Computed values

tetragonal AgMg2GaS4 [I-42m, #121] was studied in r²SCAN+U, scaled to measurement, where its photoluminescence (PL) emission energy of divalent manganese from r2SCAN with a Hubbard U correction equals 2.07 eV.

monoclinic Mg6Se5S [C2/m, #12] was studied in r²SCAN+U, scaled to measurement, where its photoluminescence (PL) emission energy of divalent manganese from r2SCAN with a Hubbard U correction equals 1.87 eV.

Within r²SCAN+U, scaled to measurement, orthorhombic Mg2ZnS3 [Cmc21, #36] is found to have a photoluminescence (PL) emission energy of divalent manganese from r2SCAN with a Hubbard U correction of 2.36 eV.

Within r²SCAN+U, scaled to measurement, LiCaGaF6 [P-31c] is found to have a photoluminescence (PL) emission energy of divalent manganese from r2SCAN with a Hubbard U correction of 2.38 eV.

Within r²SCAN+U, scaled to measurement, orthorhombic SrMgF4 (strontium magnesium tetrafluoride) [Cmc21, #36] is found to have a photoluminescence (PL) emission energy of divalent manganese from r2SCAN with a Hubbard U correction of 1.95 eV.

Within r²SCAN+U, scaled to measurement, orthorhombic MgGa2SiN4 [Pmn21, #31] is found to have a photoluminescence (PL) emission energy of divalent manganese from r2SCAN with a Hubbard U correction of 2.20 eV.

Ba3MgSb2O9 [P63/mmc] was studied in r²SCAN+U, scaled to measurement, where its photoluminescence (PL) emission energy of divalent manganese from r2SCAN with a Hubbard U correction equals 2.12 eV.

Within r²SCAN+U, scaled to measurement, AgZn2AlS4 [I-42m] is found to have a photoluminescence (PL) emission energy of divalent manganese from r2SCAN with a Hubbard U correction of 2.09 eV.

Mg4ZnO5 [I4/m] (ion: Mn2+, site: Mg) was studied in r²SCAN+U, scaled to measurement, where its photoluminescence (PL) emission energy of divalent manganese from r2SCAN with a Hubbard U correction equals 1.681 eV.

Within r²SCAN+U, scaled to measurement, rhombohedral Ca3CoScO6 [R-3c, #167] is found to have a photoluminescence (PL) emission energy of divalent manganese from r2SCAN with a Hubbard U correction of 2.17 eV.

rhombohedral MgZrO3 (magnesium zirconium trioxide) [R3c, #161] was studied in r²SCAN+U, scaled to measurement, where its photoluminescence (PL) emission energy of divalent manganese from r2SCAN with a Hubbard U correction equals 1.70 eV.

monoclinic Cd3ClF5 [P2/m, #10] was studied in r²SCAN+U, scaled to measurement, where its photoluminescence (PL) emission energy of divalent manganese from r2SCAN with a Hubbard U correction equals 2.05 eV.